Relaxed structures from a DFT study of the reaction MoCp2Cl2* + Si* → MoCp2Cl* + SiCl* on Mo(110) precovered with 11.4 Si per nm²

They can include metastable forms and reference structures, such as a clean host or a free molecule. Learned potentials proposed many of the starting structures, and made any amorphous part.

A slab (Mo100Si20), relaxed in rev-vdW-DF2 with the first 50 atoms held:
120
Lattice="13.6343 0 0 -4.5448 12.8545 0 0 0 30" pbc="T T F"
Mo 0 0 6
Mo 2.727 0 6
Mo 5.454 0 6
Mo 8.181 0 6
Mo 10.907 0 6
Mo -0.909 2.571 6
Mo 1.818 2.571 6
Mo 4.545 2.571 6
Mo 7.272 2.571 6
Mo 9.998 2.571 6
Mo -1.818 5.142 6
Mo 0.909 5.142 6
Mo 3.636 5.142 6
Mo 6.363 5.142 6
Mo 9.089 5.142 6
Mo -2.727 7.713 6
Mo 0 7.713 6
Mo 2.727 7.713 6
Mo 5.454 7.713 6
Mo 8.181 7.713 6
Mo -3.636 10.284 6
Mo -0.909 10.284 6
Mo 1.818 10.284 6
Mo 4.545 10.284 6
Mo 7.272 10.284 6
Mo 0.909 1.286 8.226
Mo 3.636 1.286 8.226
Mo 6.363 1.286 8.226
Mo 9.089 1.286 8.226
Mo 11.816 1.286 8.226
Mo 0 3.856 8.226
Mo 2.727 3.856 8.226
Mo 5.454 3.856 8.226
Mo 8.181 3.856 8.226
Mo 10.907 3.856 8.226
Mo -0.909 6.427 8.226
Mo 1.818 6.427 8.226
Mo 4.545 6.427 8.226
Mo 7.272 6.427 8.226
Mo 9.999 6.427 8.226
Mo -1.818 8.998 8.226
Mo 0.909 8.998 8.226
Mo 3.636 8.998 8.226
Mo 6.363 8.998 8.226
Mo 9.089 8.998 8.226
Mo -2.727 11.569 8.226
Mo 0 11.569 8.226
Mo 2.727 11.569 8.226
Mo 5.454 11.569 8.226
Mo 8.181 11.569 8.226
Mo 1.821 2.548 10.449
Mo 4.541 2.55 10.445
Mo 12.724 2.546 10.449
Mo -1.811 5.147 10.435
Mo 0.912 5.138 10.419
Mo 3.64 5.142 10.436
Mo 6.367 5.149 10.436
Mo 9.092 5.133 10.429
Mo -0.004 7.712 10.436
Mo 2.724 7.716 10.419
Mo 5.447 7.707 10.435
Mo 8.178 7.721 10.429
Mo 10.903 7.706 10.436
Mo -0.905 10.305 10.445
Mo 1.815 10.306 10.449
Mo 4.546 10.309 10.449
Mo 5.457 0.01 10.459
Mo 8.181 0.002 10.462
Mo 10.907 0 10.459
Mo 9.998 2.55 10.453
Mo 7.276 2.56 10.466
Mo -3.64 10.294 10.466
Mo 7.272 10.305 10.453
Mo -1.821 12.845 10.459
Mo -4.545 12.852 10.462
Mo 0.046 3.866 12.6
Mo 2.763 3.879 12.635
Mo 5.473 3.865 12.606
Mo 8.213 3.896 12.645
Mo 10.96 3.878 12.626
Mo 1.818 6.427 12.614
Mo -1.837 8.989 12.606
Mo 0.873 8.975 12.634
Mo 3.59 8.989 12.6
Mo 6.311 8.977 12.625
Mo 9.057 8.959 12.645
Mo 0.885 1.257 12.66
Mo 3.599 1.262 12.663
Mo 6.336 1.279 12.689
Mo 9.063 1.278 12.668
Mo 11.787 1.268 12.676
Mo -0.903 6.423 12.686
Mo 4.54 6.432 12.686
Mo 7.28 6.44 12.65
Mo 9.99 6.414 12.65
Mo -2.7 11.575 12.689
Mo 0.037 11.593 12.663
Mo 2.751 11.597 12.66
Mo 5.483 11.587 12.676
Mo 8.207 11.576 12.668
Si 1.941 2.428 14.646
Si 10.069 2.501 14.647
Si 1.695 10.426 14.646
Si 7.201 10.354 14.647
Si -0.696 2.346 14.659
Si 4.644 2.415 14.657
Si 7.442 2.451 14.673
Si 6.845 4.934 14.696
Si 10.426 7.92 14.696
Si -1.008 10.44 14.657
Si 9.828 10.403 14.673
Si 4.332 10.509 14.659
Si -0.966 4.777 14.82
Si 1.58 4.96 14.757
Si 2.055 7.893 14.758
Si 4.602 8.077 14.82
Si 4.378 4.83 14.854
Si 10.193 4.957 14.887
Si 7.078 7.898 14.887
Si -0.741 8.024 14.854
